Calculated properties

[HSE06 ΔSCF on r²SCAN+rVV10 geometries] a-InGaZnO₄ functionalized with OH at 6.9 groups/nm², Cl atom (bonded to Si, and to Zn of the surface) of intact adsorbed Si2Cl6, surface coverage 0.86 nm⁻² (remark: not checked against measurements; one small patch, and a learned potential made the glass; the surface is metastable, as it has a lower form; at best metastable, as a reacted form is lower; a bond of the surface opens): Cl 2p3/2 binding energy shift relative to Cl bonded to Si in gas-phase Si₂Cl₆ = -2.73 eV
[r²SCAN ΔSCF on r²SCAN+rVV10 geometries] amorphous Al2O3 with 7.2 OH per nm², Cl atom (bonded to Hf; accepting 3 H bonds from O) of intact adsorbed HfCp2Cl2, coverage 0.90 per nm² (remark: not checked against measurements; one small patch, and a learned potential made the glass; the surface is metastable, as it has a lower form): core-level Cl 2p3/2 binding-energy shift (relative to Cl bonded to Hf in gaseous HfCp2Cl2) = -0.77 eV, initial-state part of the Cl 2p3/2 shift (relative to Cl bonded to Hf in gaseous HfCp2Cl2) = 0.19 eV, final-state (screening) part of the Cl 2p3/2 shift (relative to Cl bonded to Hf in gaseous HfCp2Cl2) = -0.96 eV
[PBEsol ΔSCF on r²SCAN+rVV10 geometries] Si-terminated bare CoSi₂(111) surface (outermost trilayer Si-Co-Si), Cl atom (bonded to Si and Co of the surface) of reacted TiCl4 (split into Cl3Ti (on Co and Si) and Cl (on Co and Si)), surface coverage 0.91 nm⁻² (remark: not checked against measurements; other products may be lower): ΔBE(Cl 2p3/2) vs. Cl bonded to Ti in TiCl₄(g) (adsorbate-free surface work function Φ added) = -1.85 eV
[RPBE ΔSCF on r²SCAN+rVV10 geometries] bare Ir(111), Cl atom (bonded to 3 Ir of the surface) of reacted Si2Cl6 (split into Cl2Si (on Ir), Cl3Si (on Ir) and Cl (on Ir)), coverage 0.98 per nm² (remark: not checked against measurements; other products may be lower): ΔBE(Cl 2p3/2) vs. Cl bonded to Si in Si₂Cl₆(g) (adsorbate-free surface work function Φ added) = -2.20 eV